AgPd8Fe2, (100)-oriented film, around 13 Å in thickness, indices relative to the ordered structure's axes, outermost Fe exchanged for Mn; PBEsol; E_vac − E_F 4.5 eV
orthorhombic Al4Ni2Ru3Nb (Amm2), (010) face, 6.3-Å-thick slab; HSE06; E_vac − E_F 4.8 eV
Bi2Sb4SeTe8, neutral Te on the Bi site (next to 2 Se and 4 Te) in a sheet, 30 atoms per supercell; r²SCAN (remark: doubtful); E_vac − E_F 4.8 eV
Al2PtCa, (11-20)-oriented film, around 9 Å in thickness, indices relative to the ordered structure's axes, outermost Al exchanged for Mg; HSE06; E_vac − E_F 3.5 eV
tetragonal InCo2Ti2 (P4/mbm), (100) face, 10.5-Å-thick slab; HSE06; E_vac − E_F 3.6 eV
orthorhombic Cu2GeS2Se (Imm2), (010) face, 16.8-Å-thick slab; LDA; E_vac − E_F 4.7 eV
Hf3Nb2C3N2 (I4/mmm), (001) surface, 11.3 Å film; r2SCAN+SOC; E_vac − E_F 3.5 eV
MoPd8 (I4/mmm), (110) surface, 11.6 Å film; TM; E_vac − E_F 4.9 eV
WMoIrAg (Pmm2), (010) surface, 11.2 Å film; PBEsol; E_vac − E_F 5.1 eV
MgCuAs (P63mc), (10-10) surface, 10.6 Å film; BEEF-vdW (remark: doubtful); E_vac − E_F 4.7 eV
GaIrRuCr, (110)-oriented film, film thickness ~10 Å; v2-sregTM (remark: not the ground state); E_vac − E_F 4.7 eV
bcc elemental tantalum, (001) face, 14.8-Å-thick slab; r2SCAN+SOC; E_vac − E_F 3.8 eV; vs measured: work function 4.15 eV (single crystal, (001) face)
monoclinic Sc6As2S (C2/m), (110) face, 3.5-Å-thick slab; r²SCAN; E_vac − E_F 2.9 eV
HfTiNbSn, (110) film, about 12 Å thick, with Pb for the outermost Sn; PBEsol; E_vac − E_F 4.4 eV
orthorhombic iron monoaluminide (Imma), (110) face, 9.6-Å-thick slab; HSE06; E_vac − E_F 4.4 eV
tetragonal In3La5 (I4/mcm), (101) face, 11.0-Å-thick slab; PBEsol; E_vac − E_F 3.2 eV